{"formula": "the reaction SiH3Cl* → SiH3* + Cl* on Ni/Si-terminated NiSi(111) precovered with 8.6 CO per nm²", "case": "1.16 nm² cell", "xc": "harmonic transition-state theory on RPBE//rev-vdW-DF2", "remark": "the barrier may be too high, as the path starts above the reactants' lowest state; the surface itself rearranges; the layer rearranges into a higher form than its reference, and a lower one may exist", "common logarithm of the reaction probability per surface collision from the gas phase at 300 °C, layer blocking not included": -28.2}